{"compound": "O vacancy with added H near the interface of Al2O3 on GaN(0001)", "system": "0.8 Å deep in a-Al2O3 on Ga-face GaN (0001), interface 1", "method": "HSE06", "remark": "one site in one model; a lower structure may be missing; the passivant doesn't stay bonded at the defect; includes a wider rearrangement of the stack; its depth differs with its charge; not checked against measurements", "binding energy (positive if bound) relative to interstitial H 5.1 Å into the amorphous Al2O3 (Fermi level at the VBM of GaN) [eV]": -0.79}